Calculated properties

According to HISS+SOC, a (100) film of TlHBr2 (about 7 Å thick (on the ordered crystal's own axes), with Cl for the outermost Br) has a calculated VBM–CBM gap of 3.69 eV.

According to DFT-PBEsol, RbKZrCl6 (space group I-4) (remark: doubtful) has an orientationally averaged effective hole mass (harmonic average) of 2.297 m_e.

At the DFT (r2SCAN) level, PtBiSb (space group P2_13) shows a lattice parameter a of 6.637 Å, a density of 11.95 g/cm3, an average nearest-neighbour interatomic distance of 2.731 Å and a shortest interatomic distance of 2.693 Å.

According to SOGGA, WPt2Cu (space group P4/mmm) (remark: doubtful: it includes the strain energy of another functional's geometry) has a formation energy from the elements of -0.27 eV atom⁻¹.

At the RS-DDH+SOC level, a neutral selenium-on-lead antisite defect (next to 2 S and 4 Se) in MgPb5S2Se4 (space group P-1) (simulation box of 36 atoms) shows a calculated widest band gap in the vicinity of the Fermi level of 0.522 eV and a calculated energy gap between occupied and unoccupied states of 0.522 eV.

At the optPBE-vdW level, a neutral vacancy on the titanium sublattice in LaTi2Zn9 (space group C2/m) (simulation box of 36 atoms) shows a density of electronic states g(E) within roughly 0.4 eV on either side of the Fermi level of 0.578 states/eV per atom, a degree of spin polarisation around E_F of -5.99 %, a M_tot per cell of 5.25 Bohr magnetons and a max. atomic spin moment m_s of 0.785 Bohr magnetons.

According to r²SCAN-L, PtAl2In2Ga (space group P-4m2) has a density of electronic states g(E) within roughly 0.4 eV on either side of the Fermi level of 0.306 states/eV per atom and an enthalpy of mixing ΔH_mix from the P4/mmm end members PtAl4Ga and PtIn4Ga of 82.71 meV atom⁻¹.

At the hybrid DFT (HSE06) level, Na4TlI5 (100) (space group Immm) (film thickness 9.1 Å) shows an average nearest-neighbour interatomic distance of 3.114 Å, a distance between the top and bottom atomic planes of the slab of 7.451 Å and a shortest interatomic distance of 3.036 Å.

At the SevenNet-l3i5 (machine-learned potential) level, a lithium atom occupying a sodium lattice site (next to 4 F and 2 H) in Na4HF3 (space group Pm-3m) (site fraction 1/16) shows a ΔE_sub of -0.19 eV.

At the AM05 level, a germanium atom occupying a boron lattice site (site 2 of 2) in SrB4O7 (space group Pmn2_1) (site fraction 1/16) shows a M_tot per cell of 1 Bohr magnetons and a max. atomic spin moment m_s of 0.321 Bohr magnetons.

According to DFT (r2SCAN), neutral interstitial copper in TlMnVCl6 (space group P312) (simulation box of 27 atoms) has a density of electronic states g(E) within roughly 0.4 eV on either side of the Fermi level of 0.217 states/eV per atom, a degree of spin polarisation around E_F of 97.46 %, a M_tot per cell of 22 Bohr magnetons and a max. atomic spin moment m_s of 4.534 Bohr magnetons.

According to PBEsol+U, a chlorine atom occupying an oxygen lattice site (3-fold site) in MgNi4O8 (space group R-3m) (site fraction 1/16) (remark: not the ground state) has a calculated widest band gap in the vicinity of the Fermi level of 0.239 eV and a calculated energy gap between occupied and unoccupied states of 0.000 eV.

At the PET-OMAD-S (machine-learned potential) level, Zr2C (10-11) (space group R-3m) (film thickness 11.3 Å) shows a surface energy per unit area of 1.99 J/m^2.

At the DFT (LDA) level, a neutral Ag-on-Sn antisite in Ag2CuSnSe4 (space group I-42m) (32-atom cell) shows a density of electronic states g(E) within roughly 0.4 eV on either side of the Fermi level of 0.551 states/eV per atom.

According to DFT-PBEsol, SnSbO2Cl (space group Cmcm) has a formation energy from the elements of -1.33 eV atom⁻¹.

According to DFT (r2SCAN), a copper atom occupying an iridium lattice site in L12 TiIr3 (site fraction 1/24) has a ΔE_sub of 0.83 eV.

At the DFT-PBEsol level, NaTbSe2 (space group R-3m) shows a max. atomic spin moment m_s of 5.860 Bohr magnetons.

At the DFT (LDA) level, RhAl2Cu2 (space group P4/m) shows a density of electronic states g(E) within roughly 0.4 eV on either side of the Fermi level of 0.366 states/eV per atom.

According to r²SCAN+rVV10, In substituting for Ga in MnRh2Ga (space group P4/mmm) (1 in 8) has a density of electronic states g(E) within roughly 0.4 eV on either side of the Fermi level of 0.477 states/eV per atom, a degree of spin polarisation around E_F of 42.96 %, a M_tot per cell of 35.9 Bohr magnetons and a max. atomic spin moment m_s of 3.978 Bohr magnetons.

According to EAM (force field), Ti2AgAl3 (11-20) (space group P3m1) (film thickness 7.3 Å) has a surface energy per unit area of 1.20 J/m^2.

According to DFT (r2SCAN), the (010) surface of MgSc5Se6 (space group C2/m) (17.2 Å film) has an average nearest-neighbour interatomic distance of 2.659 Å, a distance between the top and bottom atomic planes of the slab of 15.72 Å and a shortest interatomic distance of 2.581 Å.

According to r²SCAN+rVV10, Ti5CuNi2 (space group I4/mmm) has an atomic volume of 14.1 A^3/atom.

At the r²SCAN+SOC level, Ti2VSi2Ge (010) (space group Cmmm) (film thickness 12.8 Å) (remark: doubtful: it includes the strain energy of another functional's geometry) shows a surface energy per unit area of 1.07 J/m^2.

At the B3LYP level, a neutral O vacancy in Hg2NiTeO6 (space group R-3) (40-atom cell) (remark: not the ground state) shows a calculated widest band gap in the vicinity of the Fermi level of 1.583 eV, a calculated energy gap between occupied and unoccupied states of 1.583 eV, a M_tot per cell of 8 Bohr magnetons and a max. atomic spin moment m_s of 1.738 Bohr magnetons.